First-principles data

Formula; Symmetry; System; Functional; Remark; Result
anatase titanium dioxide; I41/amd; interstitial calcium atom, at the energy minimum of the migration path; r2SCAN; "a rival form or path lies close; not checked against measurements"; "V_rel (q = +2, EF = VBM) 15.6 Å3; relaxation volume of the defect with charge +2, electron chemical potential at the CBM 14.5 Å3"
Ru2Si; Pnma; vacancy-nitrogen pair (V_Ru–N_i), vacancy on the 4c Ru site whose nearest neighbor is Si at 2.44 Å, in a hole beside the vacant site; r2SCAN; -; "Ω_rel (supercell size: 192 sites) 3.5 Å3; minimum interatomic distance between the defect atom and Si 1.75 Å; N–vacancy-centre distance 2.13 Å; QTAIM charge of the N defect atom -1.45 e"